Task: estimate the r2SCAN meta-GGA result for the (111) surface of Fe5Sn (space group Cmmm).
Answer: electron work function 3.98 eV

Q: What does r2SCAN meta-GGA give for a neutral O vacancy in black dioptase (CuSiO3) (space group R-3) (O-rich)?
A: The energy of formation is 4.55 eV.

Task: estimate the r2SCAN meta-GGA result for the (1 1 1) surface of CrB-type ZrPt.
Answer: electron work function 3.95 eV

Task: estimate the r2SCAN+rVV10 result for the (010) surface of As2S3 (space group P21/c).
Answer: depth of the conduction band minimum below the vacuum level in semilocal DFT 3.90 eV and ionization potential (semilocal DFT) 5.80 eV

Task: estimate the r2SCANh result for Hg8Cd7TiTe8S8 (space group P1).
Answer: mean atomic volume 29.9 Å^3/atom

Q: What does r2SCAN+rVV10 give for Mg2Al2Se4S (space group P-3m1)?
A: The calculated minimum direct band gap is 2.05 eV.

Task: estimate the r2SCAN meta-GGA result for zirconium niobium nitride (ZrNb3N6) (space group P21/m).
Answer: ΔH_f -1.25 eV per atom

Task: estimate the r2SCAN meta-GGA result for Mg4Hf12N15F (space group I4/mmm) (no spin).
Answer: ΔH_f -1.81 eV per atom

Q: What does r2SCAN meta-GGA give for Sn at infinite dilution in Ti3GaC2 MAX phase?
A: The Sn solution energy E_sol is -1.13 eV, the solution energy of Sn referenced to its chemical potential at saturation is -0.31 eV and the ΔV per Sn atom is 4.2 Å^3.

Q: What does r2SCAN+D4 give for CdSb4Se7 (space group P-3m1)?
A: The ΔH_f is -0.34 eV per atom.

Q: What does r2SCAN+rVV10 give for Zr4GeC2 (space group Cmcm)?
A: The density ρ is 6.73 g/cm^3, the energy relative to the most stable decomposition products is 41 meV/atom, the cohesive energy (E_coh) is 7.13 eV per atom and the N(E_F) is 0.43 per eV per atom.

Q: What does r2SCAN meta-GGA give for RbC4O4N3H2 (space group P21/c)?
A: The net spin moment is 0.00 μB per atom.